Simulation summary

HSE06 ΔSCF on r²SCAN geometries run on indium gallium zinc oxide in P2/m, Mg replacing Zn paired with a Zn vacancy defect, Ga and Zn ordered in rows, charge -2, atom: Ga with 5 O at 1.87 to 2.03 Å, 3.1 Å from the defect (remark: such values missed their lab check, which had only other elements) finished: Ga 2p binding energy shift with respect to the pristine bulk = -0.97 eV